Formula; System; Functional; Remark; Result
amorphous In-Ga-O with In:Ga = 1:5; "Ga atom (bonded to 5 O; 2.58 Å from the defect) at interstitial H (charge +1; as a hydroxyl; nearest metals Ga at 2.4 Å, Ga at 2.6 Å, Ga at 2.9 Å, Ga at 2.9 Å and In at 3.1 Å)"; LAK on r2SCAN geometries; "such values missed their lab check; a learned potential made the glass; includes a lasting rearrangement of the glass"; ⁷¹Ga quadrupole coupling constant (C_Q) 21.9 MHz
amorphous Ga-Zn-O with Ga:Zn = 5:1; "Ga atom (bonded to 4 O; 3.01 Å from the defect) at an O vacancy (charge 0; the missing O was bonded to 2 Ga and 1 Zn; nearest metals Ga at 1.6 Å, Ga at 1.7 Å, Zn at 2.6 Å, Ga at 3.0 Å and Ga at 3.3 Å)"; r²SCAN; "such values missed their lab check; a learned potential made the glass"; "⁷¹Ga quadrupole coupling constant (C_Q) 13.1 MHz; asymmetry parameter of the nuclear quadrupole interaction 0.43"
amorphous In-Ga oxide (In:Ga = 1:2); "Ga atom (bonded to 5 O; to 6 O without the defect; 1.83 Å from the defect) at an O vacancy (charge +2; the missing O was bonded to 3 Ga; nearest metals Ga at 1.8 Å, Ga at 2.1 Å, Ga at 2.8 Å, In at 3.1 Å and Ga at 3.5 Å)"; HSE06 on r2SCAN geometries; "such values missed their lab check; a learned potential made the glass"; ⁷¹Ga quadrupole coupling constant (C_Q) -16.9 MHz
Ga2O3 in the amorphous phase; "Ga atom (bonded to 4 O; 3.31 Å from the defect) at an O vacancy holding one H (charge +1; as H on metal; the missing O was bonded to 3 Ga; nearest metals Ga at 1.7 Å, Ga at 2.1 Å, Ga at 2.3 Å, Ga at 3.3 Å and Ga at 3.3 Å)"; r²SCAN; "such values missed their lab check; a learned potential made the glass"; "⁷¹Ga quadrupole coupling constant (C_Q) -16.6 MHz; asymmetry parameter of the nuclear quadrupole interaction 0.10"
amorphous Ga-Zn-O with Ga:Zn = 2:1; Ga atom (bonded to 4 O at 1.84 to 1.86 Å) (the higher in coupling of 2 such), defect-free, quenched sample 3; LAK on r2SCAN geometries; "such values missed their lab check; a learned potential made the glass"; ⁷¹Ga quadrupole coupling constant (C_Q) 8.0 MHz
amorphous In-Ga-Zn-O (In:Ga:Zn = 1:4:1); "Ga atom (bonded to 4 O; 3.86 Å from the defect) at interstitial H (charge -1; as a hydroxyl; nearest metals Ga at 2.5 Å, In at 2.7 Å, In at 2.8 Å, In at 3.2 Å and Ga at 3.2 Å)"; r²SCAN; "such values missed their lab check; a learned potential made the glass; metals trap two of the electrons, and in HSE06 such forms are almost never as stable as charge +1"; "⁷¹Ga quadrupole coupling constant (C_Q) 13.8 MHz; asymmetry parameter of the nuclear quadrupole interaction 0.66"